First-principles data

crystal, symmetry, case, functional, remark, result
Ru2Ge3, R-3c, +0.5% (10-10) biaxial strain, PBEsol, -, E_strain 0.598 meV per atom; avg. in-plane stress (+ = tension) 1.267 GPa
BiCoLa4Sb, Amm2, +3% [100] uniaxial strain, AM05, -, density of states N(E) averaged over approximately EF ± 0.2 eV 0.784 states/eV per atom
SnIn2GeTe4, P2/m, -, PBEsol, -, density of states N(E) averaged over approximately EF ± 0.2 eV 0.427 states/eV per atom
NiPdRb2H6, P-3m1, -, PBEsol, -, Hill shear modulus 13.90 GPa; Hill-averaged Young's modulus 35.76 GPa; C11 37.40 GPa; C12 14.13 GPa; C13 5.35 GPa; C33 165.4 GPa
AgCuTiF8, P3m1, at p = 12 GPa, PBEsol, doubtful, magnetic moment 0.0 Bohr magnetons per atom
Fe6In2N, P4/mmm, -, HSEsol, -, calculated band gap Eg 0.0 eV
B4AlP3As2, Imm2, -, PBEsol, -, directional harmonic mean hole mass ⟨1/mh*⟩⁻¹ 0.310 m_0; Hill shear modulus 105.3 GPa; Hill-averaged Young's modulus 250.4 GPa; Poisson's ratio (Voigt–Reuss–Hill average) 0.189; calculated Vickers hardness (empirical relation) 15.90 GPa
Co3Mn8Nb, P3m1, -, SevenNet-0 (machine-learned potential), -, "C44 27.07 GPa; Poisson's ratio (Voigt–Reuss–Hill average) 0.366; speed of sound (longitudinal, polycrystalline) 4.991 km/s; shear sound speed (polycrystalline) 2.293 km/s; θD from the mean sound velocity 342.9 K"
double perovskite ZnUBa2O6, -, +4.5% (001) biaxial strain, PBEsol, -, "lowest Γ-point phonon frequency excluding acoustic modes (imaginary reported as negative) -95.20 cm^-1; mean high-frequency relative permittivity 4.832; n_avg (long-wavelength limit, mean over directions) 2.198"
Al8Fe4La, I4/mmm, at p = 5 GPa, r²SCAN+rVV10, -, density of states N(E) averaged over approximately EF ± 0.4 eV 0.491 states/eV per atom; spin polarisation near the Fermi level -41.21 %; maximum spin magnetic moment on a single atom 1.986 Bohr magnetons
PtRu6Rh, P-6m2, -, TPSS, -, density of states N(E) averaged over approximately EF ± 0.2 eV 0.999 states/eV per atom
AlCuAgMn, F-43m, "+2% equibiaxial strain in (001), other strain components zero", mBEEF, -, calculated band gap Eg 0.0 eV